Calculated properties

With DFT-r2SCAN, we obtain for the (100) surface of YbNi2B2C (space group I4/mmm) (3.5 Å film) a mean distance to the nearest neighbour of 1.783 Å, a distance between the film's outermost nuclei of 1.651 Å and a shortest distance between two atoms of 1.453 Å.